Simulation summary

AgAs$_2$ (Pa-3, cubic)
functional: LDA
remark: doubtful: it includes the strain energy of another functional's geometry
energy relative to the Pnnm structure: -38.88 meV/atom